| Compound | Space group | System | Method | Cathodic limit vs. Ca [V] | Specific capacity for the first step of reduction by calcium [mAh/g] | Oxidative decomposition voltage relative to calcium metal [V] | First-step Ca extraction capacity [mAh/g] |
|---|---|---|---|---|---|---|---|
| orthorhombic Y2Ca5Se8 | #71 | metal: Ca | r²SCAN | 0.94 | 40 | 2.32 | 265 |